{"formula": "ScGe2As4", "sg": "P-3m1", "xc": "r²SCAN+rVV10", "density ρ [g/cm³]": 4.92, "atomisation energy per atom [eV/atom]": 3.83, "N(EF) [per eV per atom]": 0.239}
{"formula": "MgN₂Zr", "sg": "R3̄m, rhombohedral", "xc": "r2SCAN", "density ρ [g/cm³]": 5.20, "atomisation energy per atom [eV/atom]": 5.84}